According to r²SCAN+U, V3Si2O8 (space group C2) has a maximum altermagnetic spin splitting of 0.14 eV, an average AM spin splitting of 0.024 eV and an energy by which the lowest altermagnetic ordering is favored over its best non-AM competitor of 4.8 meV per magnetic atom.

According to DFT-r2SCAN, the B4 C1 Sc3(10-17) surface (space group #166) has an E_vac − EF of 3.3 eV.

According to r²SCAN+rVV10, ordered GaSb0.5As0.5 (space group #33) has a bulk modulus B0 of 64 GPa.

At the r²SCAN+DMFT at 600 K with a fixed double counting, paramagnetic level, marcasite-type NiSe2 (space group Pnnm) (double counting: fixed, bands: r2scan, kelvin: 600) shows a DMFT gap in the paramagnetic phase of 0.0 eV, a largest dynamically screened local magnetic moment along a single axis in the paramagnetic phase (DMFT) of 0.40 μB and a largest DMFT instantaneous local moment m_inst along the spin quantisation axis of 1.11 μB.

At the DFT-r2SCAN level, beryllium phosphide (space group #142) shows an average volume per atom of 13 Å³/atom.

According to DFT-r2SCAN, Fe14CoGe (space group Cmmm) has an E_form of -0.1 eV atom⁻¹.

According to r²SCAN+U, Co1 Ni1 O4 Y1 (space group #62) has an E_form of -2.2 eV atom⁻¹.

At the r²SCAN+U+rVV10 level, Cu1 Fe1 Ga1 O5 Rh1 (space group #156) shows a maximum local magnetic moment of 3.65 μB, a saturation magnetization of 0.00 T and a magnetic energy difference ΔE = E_other − EFM (lowest-energy other order) of -315 meV per magnetic atom.

At the DFT-HSE06 level, La4B6O15 (space group I-43d) shows a calculated min. direct gap of 6.22 eV, a D_calc of 4.64 g/cm³ and a ΔE vs. competing phases of 183 meV per atom.

At the r²SCAN+U level, Ba2 Ni2 O5 (space group #155) shows an average volume per atom of 19 Å³/atom.

According to DFT-r2SCAN, Cr1 Mg3 Se4 (space group #221) has a maximum local magnetic moment of 3.72 μB, a saturation magnetization of 0.29 T, a magnitude of the spin polarization at the Fermi level of 100 % and a magnetic energy difference ΔE = E_other − EFM (lowest-energy other order) of 99 meV per magnetic atom.

According to DFT-r2SCAN, Al1 C3 N1 Si3 (space group #156) has an E_form of -0.6 eV atom⁻¹.

According to DFT-r2SCAN, SrCu4O3 (space group I-4) has an E_form of -1.1 eV atom⁻¹.

At the r²SCAN+rVV10 level, K3 Mo1 O5 (space group #87) shows an E_form of -2.1 eV atom⁻¹.

According to DFT-r2SCAN, the Na1 P1 Sr1(211) surface (space group #129) has a surface formation energy of 0.6 J m-2.

At the DFT-r2SCAN level, the Mg1 N2 O1 Sc2(11-2) surface (space group #11) shows a surface formation energy of 1.2 J m-2.